Calculated properties

| Compound | Symmetry | Theory | Result |
|---|---|---|---|
| Na4Pu3TiS8 | No. 12 | r²SCAN | μ_Ti 0.90 Bohr magnetons |
| Ba6AsN | No. 12 | r2SCAN+rVV10 | μ_N -0.03 Bohr magnetons |
| double perovskite La2CoFeO6 | P21/c | r2SCAN+U | μ_Co 0.23 Bohr magnetons; μ_Fe 3.91 Bohr magnetons |
| SrZnPu2N4 | Cmcm | r²SCAN | μ_Pu 3.67 Bohr magnetons |
| CeYCu2O2S2 | No. 99 | r²SCAN | μ_Ce 0.91 Bohr magnetons |
| Rb2Cu3CrF12 | No. 12 | r2SCAN+U | μ_Cr 2.33 Bohr magnetons |